We ran hybrid DFT (HSE06) on Zn6S5Te (Cm) (+2% uniaxial strain along [010], other dimensions held) and found that its lowest zone-center optical phonon frequency (negative if imaginary) is 51.12 cm^-1.
We ran PET-OMAD-S (machine-learned potential) on CsLiS (P4/nmm) and found that its lowest zone-center optical phonon frequency (negative if imaginary) is 62.83 cm^-1.